DFT results

Sn2SSe2Te (Imm2)
functional: HSE06
remark: doubtful: it includes the strain energy of another functional's geometry
energy of formation: -0.3 eV/atom

La3IrPt2 (C2/m)
functional: PBEsol
density of states within about 0.4 eV of the Fermi level: 0.577 states/eV per atom
shear modulus (Hill average): 28.44 GPa
Young's modulus (Hill average): 77.70 GPa
Poisson's ratio (Hill average): 0.366
longitudinal speed of sound in a polycrystal: 3.506 km/s
transverse speed of sound in a polycrystal: 1.611 km/s

CdZnGeO4 (Cm), neutral Ge-site vacancy (6-fold site), 28-atom supercell, elemental reference states
functional: r2SCAN
defect formation energy: 10.4 eV

HfSeTe (P-3m1), two-dimensional (2D) nanosheet, 2 layers thick
functional: r²SCAN+rVV10
calculated smallest direct gap: 0.965 eV

Ta5W2VC8 (Cm), neutral C-site vacancy (next to 6 Ta), supercell of 48 atoms
functional: r2SCAN
mean outward shift of the defect site's first shell of neighbours: 0.060 Å
largest shift of a host atom: 0.107 Å

La12Ag2AuZn6Al3 (C2/m)
functional: HSE06
remark: doubtful: it includes the strain energy of another functional's geometry
energy of mixing from La4AgZn2Al and La4AuZn2Al in the C2/m structure: -1.157 meV/atom

WFe4Zn (F-43m), neutral Zn-site vacancy, supercell of 24 atoms
functional: r2SCAN
density of states within about 0.4 eV of the Fermi level: 0.606 states/eV per atom
spin polarisation near the Fermi level: 12.93 %
net spin moment of the cell: 29.7 μB
largest spin moment on one atom: 2.336 μB

Zn3Se2Te (I-4m2)
functional: MACE-MPA-0 (machine-learned potential)
shear modulus (Hill average): 22.45 GPa
Young's modulus (Hill average): 58.72 GPa
elastic constant C11: 87.16 GPa
elastic constant C12: 23.03 GPa
elastic constant C13: 42.37 GPa
elastic constant C33: 68.62 GPa

B2 VRu, Ti incorporated on the vanadium sublattice, 1 in every 16 substituted
functional: r2SCAN
lattice constant a: 2.991 Å
mean distance from the doped site to its 8 nearest neighbours: 2.597 Å
change in volume per atom: 0.473 %

HfS2Cl2, Te incorporated on the Cl sublattice in a sheet, 1 in every 12 substituted
functional: TASK
net spin moment of the cell: 1 μB
largest spin moment on one atom: 0.512 μB

Sr2AsBr (I41/amd)
functional: SOGGA
bulk modulus: 33 GPa

Mg3HfAu4(1 1 0) surface (P4/mmm), d_slab = 11.4 Å
functional: PBEsol
density of states within about 0.2 eV of the Fermi level: 0.532 states/eV per atom